DFT results

In the lab, Fe2TiO4 (Fd-3m) shows a bulk modulus of 121 GPa (spinel). When spinel Fe2TiO4 (Fd-3m) is calculated with PET-OMat-S (machine-learned potential), the incompressibility is 153 GPa.
When Sb2FeNiS2 (Pm) is calculated with PET-OMat-S (machine-learned potential) (remark: without LO-TO splitting), the highest optical phonon frequency at Γ is 305 cm^-1.
When Fe3Co2Pt (Cmmm) is calculated with PET-OMat-S (machine-learned potential), the G_VRH is 49.30 GPa and the Hill-averaged Young's modulus is 135.1 GPa.
In experiments on GaP (zincblende, F-43m), the C12 is 62.53 GPa (single crystal, 300 K, n-type, 1-8e16 cm-3). In experiments on unstrained GaP (F-43m), the Young's modulus is 142 GPa and the Poisson's ratio is 0.31 (single crystal). In experiments on unstrained GaP (cubic, F-43m), the C44 is 70.5 GPa (single crystal). In experiments on unstrained GaP (zinc blende, F-43m), the C11 is 140.5 GPa (300 K). In experiments on unstrained GaP (zincblende, F-43m), the shear modulus is 58 GPa (isotropic polycrystal average). We ran MACE-MPA-0 (machine-learned potential) on GaP (F-43m) (with the lattice vectors of GaAs) and found that its G_VRH is 36.23 GPa, its Hill-averaged Young's modulus is 84.59 GPa, its C11 is 83.77 GPa, its C12 is 21.68 GPa, its C44 is 40.17 GPa and its Voigt-Reuss-Hill Poisson ratio ν_VRH is 0.167.
When K3MoBr6 (Fm-3m) is calculated with PW91, the harmonic mean of the directional hole effective masses is 2.366 m_e and the largest local magnetic moment (spin contribution) is 2.343 Bohr magnetons.
We ran WC on dreyerite (BiVO4) and found that its CBM effective mass is 1.18 m_e.
We ran DFT-PBEsol on TiVFe2 (P4/mmm) (+1.2% uniaxial strain along [001]) and found that its mean atomic volume is 11.9 Å^3/atom.
We ran DFT-PBE on LiZr2NiIn (Cmmm) (-0.5% biaxial strain in the (001) plane) and found that its lattice strain perpendicular to the (001) planes is 0.549 %.
When an atomically thin sheet of GeBi2Te4 (uniaxial ΔL/L_0 = -1% along the in-plane direction orthogonal to a shortest lattice vector) is calculated with HSE06@PBE, the computed energy band gap is 0.74 eV.
When ScTaO4 (P21/c) is calculated with SevenNet-l3i5 (machine-learned potential), the E_f is -3.17 eV/atom.
We ran rev-vdW-DF2 on ZnGeO2 (P4mm) (remark: doubtful: the cell is unstable against strain in DFT) and found that its C11 is 69.98 GPa, its C12 is 92.02 GPa, its C13 is 11.01 GPa, its C33 is 17.23 GPa and its C44 is -8.65 GPa.
When Cd3SSeTe (P3m1) (-3% biaxial strain in the (11-20) plane) is calculated with DFT-PBEsol, the lattice parameter a is 4.275 Å, the unit-cell parameter c is 10.34 Å, the density is 5.671 g/cm3, the mean nearest-neighbour (NN) spacing is 2.582 Å, the minimum distance from Se to its nearest neighbors is 2.593 Å and the longest center-to-vertex distance in the Se coordination polyhedron is 2.633 Å.
We ran mBJ on InBAl2N4 (Pm) and found that its CBM effective mass is 0.33 m_e.
When InAlS3 (P63/mmc) (-0.5% [11-20] uniaxial strain) is calculated with DFT-PBEsol, the E_strained − E_unstrained is 0.108 meV atom⁻¹ and the stress along the uniaxial loading direction (positive for tension) is -0.314 GPa.
We ran SCAN on InAl (Pm-3m) (on the lattice of InSn) and found that its mean density of states in a window of roughly ±0.2 eV centred on E_F is 0.489 states/eV per atom and its mean Fermi speed is 13.86 10⁵ m/s.
We ran DFT (r2SCAN) on an atomically thin sheet of GaSe (uniaxial Δa/a_0 = +1% at fixed transverse dimensions, with a the shortest lattice vector) and found that its ionization potential is 6.05 eV.